With optB86b-vdW on r2SCAN geometries, we obtain for Os incorporated on the Ta sublattice ($\mathrm{Os_{Ta}}$) in TaN (P$\bar{6}$2m, #189) (the lowest of the inequivalent sites) (remark: not checked against measurements; may not be converged with the cell's size) a solution energy of Os relative to bulk Os and bulk Ta of 3.97 eV. Calculations on an O vacancy with added H and F near the interface of amorphous Al2O3 on β-Ga2O3(-201) (1.1 Å into the amorphous Al2O3 from interface 1) with HSE06 hybrid DFT (remark: one site in one model; shallow levels aren't counted; its depth differs with its charge) yield a stable charge across the gap of β-Ga2O3 of 2 e. With rev-vdW-DF2, we obtain for Cu(hfac)(vtms) adsorbed on Al-terminated θ-CuAl2(001) precovered with 1.6 hfac per nm² (1.83 nm² cell, hfac: hexafluoroacetylacetonate, vtms: vinyltrimethylsilane, SiC5H12) (remark: the surface itself rearranges; the layer rearranges into a higher form than its reference, and a lower one may exist) a max. O-C bond length (adsorbate) of 1.42 Å, a Cu–O bond length in the adsorbate of 2.06 Å and a max. C-F bond length (adsorbate) of 1.37 Å. Calculations on a single Mg atom adsorbed on W(100) with DFT (PBEsol) (remark: the same calculation in r2SCAN+rVV10 missed its lab check on barriers) yield an E$_d$ (hopping, easiest direction) of 0.543 eV and an E$_a$ for hopping along the second-fastest diffusion direction of 0.710 eV. With r2SCAN with a full core hole, we obtain for an O atom (neighbours Zn at 1.89 Å (which has 3 O), Zn at 1.99 Å (4 O), In at 2.16 Å (4 O), In at 2.28 Å (6 O); 2.69 Å from the defect) at an O vacancy (charge 0; the missing O was bonded to 2 In and 2 Zn; nearest metals Zn at 1.6 Å, In at 1.9 Å, In at 2.2 Å, Zn at 2.4 Å and In at 3.5 Å) in non-crystalline In–Ga–Zn oxide with [In]:[Ga]:[Zn] = 2:1:1 (remark: such values missed their lab check; a learned potential made the glass) an O K-edge NEXAFS onset shift referenced to the same atom without the defect of -0.70 eV and a shift in the center of gravity of the O K-edge absorption relative to the same atom without the defect of -0.11 eV. Calculations on an isolated slab with 8 metal-atom layers built from bulk antipolar Pbca Hf$_{0.5}$Zr$_{0.5}$O$_2$ in the (201) orientation (indexed on a 10.0 × 5.2 × 5.1 Å cell, Hf and Zr in alternate planes, with 3 H2O taken up on each face per 75 Å² cell) with r2SCAN on r2SCAN+rVV10 geometries (remark: the same calculation in r2SCAN+rVV10 missed its lab check) yield a surface energy γ (mean of both faces, relative to the crystal and free H2O at 0 K) of 0.51 J/m^2 and a total-energy change on adsorption per H$_2$O added to the pristine slab (negative if stabilizing) of -1.746 eV. Calculations on a surface Pd atom (bonded to 9 Pd, and to C of the adsorbate; 0.1 Å above the adsorbate-free surface's top heavy atom) beside intact adsorbed hexafluoroacetylacetone (enol) on pristine palladium (111) substrate (coverage 0.95 per nm²) with PBEsol ΔSCF on r2SCAN+rVV10 geometries (remark: its lab check passed, but had no case like this) yield a Pd 3d5/2 BE (vs. E$_F$, one-point calibration to experiment) of 335.60 eV and a Pd 3d5/2 binding energy shift relative to the substrate peak of 0.51 eV. With B3LYP-D4/C-PCM, we obtain for the third transition state in the aqueous cleavage of the Si-H bond of SiH2(NH2)-H (a cluster model of hydrogen-rich nitride or polysilazane) by HF2⁻ (3 further explicit waters, etchant at 1 mol/L, associative path; at this point: Si-H breaks) a Si-H bond distance (bond to the leaving group) of 2.585 Å and an imaginary-mode frequency ν$_i$ (magnitude) of 300 cm^-1. Calculations on Zn/W co-doped tetragonal ZrO$_2$ (P42/nmc) with 6.25% Zn and 6.25% W on the cation sites (stress-free, one quasi-random Zr28Zn2W2O64 cell) with DFT-LDA (remark: not checked against measurements) yield a smallest of the three pseudocubic lattice parameters of 5.022 Å, an intermediate pseudo-cubic cell parameter of 5.026 Å and a largest pseudocubic lattice parameter of 5.152 Å. Calculations on B on O's site in ZrSiO4 (I41/amd) with HSE06 hybrid DFT (remark: a charge may not be stable) yield an emission FWHM at 300 K for hole capture in charge state +2 of 0.95 eV. With HSE06 ΔSCF on r2SCAN+rVV10 geometries, we obtain for an F atom (bonded to Xe, and to Hf of the surface) of intact adsorbed XeF2 on fluorinated monoclinic HfO2(-111), with 18.3 F per nm² (coverage 0.76 per nm²) (remark: not checked against measurements; the surface is metastable, as it has a lower form; a bond of the surface opens) a ΔBE(F 1s) vs. F bonded to Xe in XeF$_2$(g) of 0.96 eV. Calculations on RuSi (Pm$\bar{3}$m, #221) (under a constant hydrostatic tension of 2 GPa, in tension along [100], other stresses relaxed, stress and strain counted from the hydrostatic state) with r2SCAN meta-GGA yield a volume change at 1% tensile strain of 0.6 %, a volume change at 2.5% tensile strain of 1.4 %, a volume change at 5% tensile strain of 3.0 % and a volume change at 7.5% tensile strain of 4.2 %.